DFT results

two H at a single O vacancy site in amorphous In Ga Zn oxide with In, Ga and Zn in the atomic ratio 5:1:6, 7 sampled electron trap sites, E_F at the CBM; r2SCAN (remark: a learned potential made the glass; not checked against measurements); percentage of sites with q = +2 as the lowest-energy charge state 100 %